Crystal; Symmetry; System; Method; Remark; Result
a-SiO2 with a surface OH coverage of 4.1 per nm²; -; "tricarbonyl(cycloheptatriene)molybdenum adsorbed on a full inhibitor layer of (dimethylamino)trimethylsilane (bound by SiMe3(NMe2) + H* → SiC3H9* + C2H7N; 2.8 per nm²), in-plane cell area 1.45 nm², pressure of the gas 10 Pa"; transition-state theory on HSE06-D3(BJ)//r²SCAN+rVV10; "not checked against measurements; one patch of a glass that a learned potential made; the slab has a lower form; with estimated vibrations"; base-10 logarithm of the equilibrium fractional coverage of the intact adsorbate at 250 °C, without reactions -8.5
IGZO; P2/m; In vacancy (V_In), Ga and Zn ordered in rows, charge -1, spin 1, on the In site with 6 O at a mean 2.19 Å, about C2h symmetry, nucleus: Ga with 5 O at 1.86 to 2.21 Å, 3.97 Å from the atom with the most spin, mean of 4 alike; HSE06; this charge is never the stable one; "CQ(⁶⁹Ga) -9.82 MHz; EFG asymmetry parameter η 0.36; spin density integrated over the atom's Voronoi cell 0.000 electrons"
monoclinic hafnium oxide; -; substitutional N impurity at the O site (N_O), C1-symmetric defect at the 3-fold O site, q = +4; HSE06 at r²SCAN's lattice; -; ⟨d(N–O)⟩ over 2 O neighbors of the defect N 1.345 Å
Ru(0001) with its terrace covered by 1.0 Cl per nm²; -; etch step *RuOCl + *Cl → RuOCl2(g) (the Ru is an adatom, and takes Cl from the terrace), 1.01 nm² surface cell; r²SCAN+rVV10; the open-shell product is less sure; ZPE correction to ΔEr to the separated products -0.04 eV